Calculated properties

indium on the hafnium site near the interface of a-HfO2 on a-InGaZn4O7 (1.1 Å from interface 1 in a-HfO2, coordinated by 7 O) was studied in HSE (remark: one site in one model), where its net spin moment, q = -1 equals 0.00 μ_B, its length of the shortest bond formed by the In atom, with O, charge state -1 equals 2.076 angstrom and its Q(In) from IAO analysis, charge state -1 equals 1.14 e. Within r²SCAN, an extra Cu atom in amorphous SiOₓ with x = 1.75 (in the +2 charge state, mean over the most stable site of each cell) (remark: the glass is a bond-switching model; charge or spin leaves the guest in some cells) is found to have a total spin moment of the cell of 1 μ_B. Within HSE, an O vacancy in the near-interface region of amorphous Al2O3 on (001)-oriented bixbyite In2O3 (1.9 Å from interface 2 in a-Al2O3, coordinated by 3 Al) (remark: one site in one model) is found to have a net spin moment, q = 0 of 0.00 μ_B and a shortest Al-Al distance across the vacancy in charge state 0 of 2.60 angstrom. interstitial H near the interface of HfO2 on In-terminated InP(001) (0.1 Å into the amorphous HfO2 from interface 2, the lower cation-terminated (001) face of InP against HfO2, bonded to 1 O at charge +1, bonded to 1 O at charge -1) was studied in HSE (remark: one site in one model; the H stays a proton, with its electrons on the stack's own atoms), where its net spin moment, q = -1 equals 0.00 μ_B, its length of the shortest bond formed by the H atom, with O, charge state -1 equals 0.969 angstrom and its Q(H) from IAO analysis, charge state -1 equals 0.40 e.